Calculated properties

At the HSE06 level, the (100) surface of MgZn₃O₄ (magnesium zinc oxide) in I4/mmm, no. 139 (4.3 Å thick film) shows a mean nearest-neighbour distance of 2.106 Å, a film thickness t from the outermost nuclear positions of 2.209 Å and a minimum nearest-neighbour distance of 2.077 Å.

According to r²SCAN, V substituting for Ti (5-fold site) in TiO2(B) in C2/m (1 in 12) has a total magnetization of the cell of 1 Bohr magnetons and a maximum local spin moment of 0.752 Bohr magnetons.